When boron substituting for carbon at a (0001) quadruple Shockley-type stacking fault, (4,4) in Zhdanov notation, in hexagonal SiC [P63mc] (4H polytype, Zhdanov notation read towards the Si face, charge state -1, referenced to its bulk cubic site on the lower-energy side of the polar fault) is calculated with r²SCAN (VASP) (remark: not checked against measurements; uncertain by about 0.01 eV from the potential step across the fault), the E_site at d = 0.9 Å from the fault center (cation-face side, hexagonal layer) is 0.203 eV, the site energy at 1.6 Å from the fault center toward the anion face (cubic stacking) is 0.132 eV, the E_seg (cubic stacking, 3.5 Å from the fault midplane toward the cation face) is 0.159 eV, the site energy at 4.1 Å from the fault center toward the anion face (cubic stacking) is 0.228 eV and the relative defect energy ΔE at a hexagonal (h) site 14.2 Å from the fault mid-plane towards the anion-polar face is 0.329 eV.

When interstitial Cu at the I3 (T2) stacking fault on (0001) in hexagonal Si [P63/mmc] (defect charge +1, most favorable bulk site taken as zero) is calculated with HSE06 on r²SCAN geometries (VASP) (remark: not checked against measurements), the segregation energy at a site with 4 silicon neighbours, 2.8 Å from the fault centre is -0.108 eV.

When silicon on an antimony site at an antiphase domain boundary lying on (110) in cubic GaSb [F-43m] (net charge -1, measured from its energy on the bulk site) is calculated with PBEsol on rescaled r²SCAN geometries (VASP) (remark: not checked against measurements), the relative energy of the site adjacent to 3 Ga and 1 Sb atoms at a distance of 1.2 Å from the middle of the fault is -0.111 eV and the segregation energy at a site with 4 gallium neighbours, 3.2 Å from the fault centre is 0.020 eV.

We ran HSE06 on r²SCAN geometries (VASP) on Ge replacing P at the coherent twin interface with (111) twin plane in cubic GaP [F-43m] (rotational twin, q = -1, referenced to the corresponding bulk site on the polar fault's low-energy side) (remark: not checked against measurements; uncertain by about 0.005 eV from the potential step across the fault) and found that its E_site at d = 1.2 Å from the fault center (cation-face side, hexagonal layer) is 0.001 eV, its site energy at 2.0 Å from the fault center toward the anion face (cubic stacking) is 0.003 eV and its E_seg (cubic stacking, 4.3 Å from the fault midplane toward the cation face) is 0.000 eV.

We ran PBEsol on rescaled r²SCAN geometries (VASP) on Tl replacing Ge at the coherent twin interface with (111) twin plane in cubic Ge [Fd-3m] (net charge -1, measured from its energy on the bulk site) (remark: not checked against measurements) and found that its relative energy of the site with local hexagonal stacking at a distance of 1.2 Å from the middle of the fault is -0.024 eV and its site energy ΔE in a cubic (ABC) stacking environment, 2.1 Å from the central plane of the planar defect is 0.012 eV.

When Au replacing Al at the coherent twin interface with (111) twin plane in cubic Al [Fm-3m] (with respect to the same site in the bulk) is calculated with r²SCAN (VASP) (remark: not checked against measurements), the relative energy of the site with local hexagonal stacking at a distance of 0.0 Å from the middle of the fault is -0.025 eV, the site energy ΔE in a cubic (ABC) stacking environment, 2.3 Å from the central plane of the planar defect is 0.070 eV, the site energy ΔE in a cubic (ABC) stacking environment, 4.6 Å from the central plane of the planar defect is -0.021 eV and the site energy ΔE in a cubic (ABC) stacking environment, 6.9 Å from the central plane of the planar defect is -0.005 eV.

When P on Ag's site at the intrinsic stacking fault on (111) in Ag [Fm-3m] (relative to its site in the bulk) is calculated with PBEsol on rescaled r²SCAN geometries (VASP) (remark: not checked against measurements), the relative energy of the site with local hexagonal stacking at a distance of 1.2 Å from the middle of the fault is -0.071 eV and the site energy ΔE in a cubic (ABC) stacking environment, 3.6 Å from the central plane of the planar defect is -0.035 eV.

When the tungsten impurity atom on the (110) facet of cubic Mo [Im-3m] (non-reconstructed (5 4 -1) slab, steps ∥ [1-11], 11.5 Å terraces, 8.1 Å of step per W atom, E = 0 for W occupying a first-layer Mo lattice site at the terrace center) is calculated with RPBE on rescaled PBEsol geometries (remark: not checked against measurements), the E_site (solute replacing Mo at the step edge) is 0.14 eV, the site energy of the solute embedded in the lower terrace in place of a top-layer molybdenum atom at the step foot is -0.13 eV, the site energy as a step-attached adatom (extra Mo atom referenced to the bulk) is 0.89 eV and the site energy of the solute adsorbed on the terrace, with a bulk reservoir for the extra molybdenum atom is 1.54 eV.

We ran r²SCAN (VASP) on cadmium replacing gallium at the intrinsic stacking fault on the (111) plane in cubic GaAs [F-43m] (charge state -1, relative to its bulk site on the lower-energy side of the polar fault) (remark: not checked against measurements; uncertain by about 0.005 eV from the potential step across the fault) and found that its E_site at d = 0.4 Å from the fault center (cation-face side, hexagonal layer) is -0.035 eV, its relative defect energy ΔE at a hexagonal (h) site 2.9 Å from the fault mid-plane towards the anion-polar face is -0.024 eV, its E_seg (cubic stacking, 3.7 Å from the fault midplane toward the cation face) is -0.003 eV and its E_seg (cubic stacking, 10.2 Å from the fault midplane toward the cation face) is 0.002 eV.

When the ruthenium impurity atom on the (111) facet of cubic Cu [Fm-3m] (unreconstructed vicinal (332) surface, close-packed B-type steps (triangular microfacet), terrace width 11.7 Å, one Ru per 7.6 Å of step length, relative to Ru substituting for a surface Cu atom at the terrace center) is calculated with RPBE on rescaled PBEsol geometries (remark: not checked against measurements; relaxed with another moment than this method's), the E_site (solute replacing Cu at the step edge) is 0.45 eV, the site energy of the solute embedded in the lower terrace in place of a top-layer copper atom at the step foot is -0.28 eV, the site energy as a step-attached adatom (extra Cu atom referenced to the bulk) is 1.06 eV and the site energy of the solute adsorbed on the terrace, with a bulk reservoir for the extra copper atom is 1.96 eV.

When beryllium replacing aluminum at the intrinsic stacking fault on the (111) plane in cubic AlP [F-43m] (charge state -1, relative to its bulk site on the lower-energy side of the polar fault) is calculated with r²SCAN (VASP) (remark: not checked against measurements; uncertain by about 0.005 eV from the potential step across the fault), the E_site at d = 0.4 Å from the fault center (cation-face side, hexagonal layer) is 0.053 eV, the relative defect energy ΔE at a hexagonal (h) site 2.8 Å from the fault mid-plane towards the anion-polar face is 0.023 eV, the E_seg (cubic stacking, 3.6 Å from the fault midplane toward the cation face) is 0.064 eV, the site energy at 5.9 Å from the fault center toward the anion face (cubic stacking) is 0.000 eV and the E_seg (cubic stacking, 9.9 Å from the fault midplane toward the cation face) is 0.067 eV.

When Mg replacing B at the coherent twin interface with (111) twin plane in cubic BAs [F-43m] (rotational twin, q = -1, referenced to the corresponding bulk site on the polar fault's low-energy side) is calculated with PBEsol on rescaled r²SCAN geometries (VASP) (remark: not checked against measurements; uncertain by about 0.005 eV from the potential step across the fault), the relative defect energy ΔE at a hexagonal (h) site 1.1 Å from the fault mid-plane towards the anion-polar face is -0.078 eV and the E_seg (cubic stacking, 1.7 Å from the fault midplane toward the cation face) is -0.139 eV.